Calculated properties

crystal & case & method & remark & shift of the onset of the O K-edge absorption (relative to the same atom without the defect) [eV] & shift of the centroid of the O K-edge absorption (relative to the same atom without the defect) [eV] \\
\hline
underdense amorphous InGaZnO4 of density 5.53 g/cm³ & O atom (neighbours Zn at 1.96 Å (which has 4 O), Zn at 2.14 Å (4 O), In at 2.14 Å (6 O), In at 2.21 Å (3 O); 2.95 Å from the defect) at an O vacancy (charge 0; the missing O was bonded to 2 In and 1 Zn; nearest metals In at 1.6 Å, In at 1.9 Å, Zn at 3.4 Å, Zn at 3.4 Å and Zn at 3.5 Å) & r2SCAN with half a core hole & such values missed their lab check; a learned potential made the glass & -0.10 & -0.31 \\